K2LiIrCl6 (space group I4/m) was studied in r2SCAN meta-GGA, where its hole mass (harmonic mean over directions) equals 3.056 m_e, its shear modulus (Hill average) equals 10.55 GPa, its Young's modulus (Hill average) equals 28.17 GPa, its elastic constant C11 equals 48.92 GPa and its elastic constant C12 equals 16.59 GPa.
Within SCAN+rVV10, ZnAg2SiS4 (space group Pmn21) is found to have a hole mass (harmonic mean over directions) of 1.037 m_e.
BaSr2Ca2Te5 (space group C2/m) was studied in r2SCAN meta-GGA, where its hole mass (harmonic mean over directions) equals 0.383 m_e, its shear modulus (Hill average) equals 22.20 GPa, its Young's modulus (Hill average) equals 55.06 GPa, its highest zone-centre vibration of the computed cell equals 173.4 cm⁻¹, its energy of mixing from BaCa4Te5 and BaSr4Te5 in the C2/m structure equals 7.606 meV/atom and its Poisson's ratio (Hill average) equals 0.240.
the lithium sodium molybdenum sulfide LiNaMoS4 (space group I-4) was studied in DFT (PBEsol), where its hole mass (harmonic mean over directions) equals 1.932 m_e.
Within r2SCAN meta-GGA, the beryllium zinc sulfide BeZn3S4 (space group P-43m) is found to have a hole mass (harmonic mean over directions) of 0.479 m_e.
Within OFR2, Sn2TeSe6 (space group C2/m) (remark: doubtful: the gap is so narrow that the bands may be inverted) is found to have a hole mass (harmonic mean over directions) of 0.560 m_e.
the zinc cadmium telluride ZnCd3Te4 (space group Pmm2) was studied in DFT (PBEsol), where its hole mass (harmonic mean over directions) equals 0.152 m_e, its shear modulus (Hill average) equals 16.00 GPa, its Young's modulus (Hill average) equals 42.74 GPa, its Poisson's ratio (Hill average) equals 0.335 and its longitudinal speed of sound in a polycrystal equals 3.326 km/s.
the calcium cadmium oxide CaCdO2 (space group R-3m) was studied in DFT (PBEsol), where its hole mass (harmonic mean over directions) equals 0.771 m_e, its shear modulus (Hill average) equals 55.92 GPa, its Young's modulus (Hill average) equals 146.5 GPa, its elastic constant C11 equals 218.5 GPa and its elastic constant C12 equals 92.62 GPa.
K2CsSbO4 (space group I-4) was studied in r2SCAN+D3(BJ) (remark: doubtful), where its hole mass (harmonic mean over directions) equals 2.968 m_e.
Rb2AuCl (space group Cmcm) was studied in TM (remark: doubtful: the gap is so narrow that the bands may be inverted), where its hole mass (harmonic mean over directions) equals 0.712 m_e.
InGa4AlP6 (space group P3m1) was studied in SG4, where its hole mass (harmonic mean over directions) equals 0.296 m_e.
the yttrium indium aluminum nitride YInAl2N4 (space group I-4) was studied in DFT (PBEsol) (remark: doubtful), where its hole mass (harmonic mean over directions) equals 1.341 m_e.